With AM05, we obtain for Hf4C3N (R-3m) (+1% biaxial strain in the (0001) plane, other dimensions held) a density of states N(E) averaged over approximately EF ± 0.2 eV of 0.148 states/eV per atom.